Computed values

Crystal, Symmetry, Case, Functional, Remark, c-axis lattice thermal conductivity at 300 K [W/m-K]
aluminum monotelluride (AlTe), R3m, at 2 GPa, r²SCAN+D3(BJ), doubtful, 3.405